Computed values

We ran RPBE//r2SCAN+rVV10 on the etch step (*Ge)(*GeH)(*Si)SiH + HF(g) → (*GeH)(*Si)SiHF + *GeH (HF breaking the Si-Ge back bond) on Si0.5Ge0.5(100)-(2×1), with one H on each dimer atom (at the Si that starts bonded to H at 1.49, Si at 2.36, Ge at 2.40 and Ge at 2.45 Å, whose 2.40 Å bond breaks, 1.22 nm² cell) (remark: not checked against measurements; one random arrangement of the alloy) and found that its E$_{ads}$ = E(surface + reactant) − E(surface) − E(reactant) is 0.01 eV and its energy of reaction (infinitely separated reactants to product) is 0.06 eV.